| Compound | Case | Functional | Remark | ¹⁷O QCC (C_Q) [MHz] |
|---|---|---|---|---|
| amorphous InGaZnO_x (In/Ga/Zn molar ratio 4/1/1) | O atom (bonded to 3 In and 1 Zn; 2.62 Å from the defect) at an O vacancy (charge 0; the missing O was bonded to 3 In and 1 Zn; nearest metals Zn at 1.9 Å, In at 2.0 Å, In at 2.1 Å, In at 2.3 Å and In at 3.7 Å) | HSE06 on r2SCAN geometries | such values missed their lab check; a learned potential made the glass; it may ionize in a larger cell | 5.22 |
| amorphous InGaZnO_x (In/Ga/Zn molar ratio 1/4/1) | O atom (bonded to 1 In and 2 Ga at 1.86 to 2.09 Å), pristine, quenched model 2 | LAK on r2SCAN geometries | such values missed their lab check; a learned potential made the glass | 4.86 |